Simulation summary

- Ag2Ga2TeS3(110) (C2, #5): r2SCAN+rVV10 surface energy 0.5 J/m2